In-substituted rutile TiO₂ with interstitial lithium (16-f.u. supercell, 1 In_Ti, 1 Li_i), lowest arrangement found, stress-free, space group P1, the ideal rutile cell's axes a ≤ b by DFT-LDA (remark: not checked against measurements; the rutile cell can't hold a distortion that may lower it; undoped rutile TiO2 comes out much too soft; includes local shifts around the defects) => average a-axis polar displacement of titanium atoms 0.011 Å, mean Ti polar displacement ⟨u_b⟩ 0.020 Å, avg. Ti polar shift ∥ c 0.013 Å, P_ionic from formal oxidation states 4.3 μC cm⁻²
rutile-type TiO₂ with 1 Y and 1 V substituted on the Ti sublattice per 16-formula-unit cell, lowest arrangement found, stress-free, space group P1, the ideal rutile cell's axes a ≤ b by DFT-LDA (remark: not checked against measurements; the rutile cell can't hold a distortion that may lower it; undoped rutile TiO2 comes out much too soft; includes local shifts around the defects) => average a-axis polar displacement of titanium atoms 0.004 Å, mean Ti polar displacement ⟨u_b⟩ 0.002 Å, avg. Ti polar shift ∥ c 0.016 Å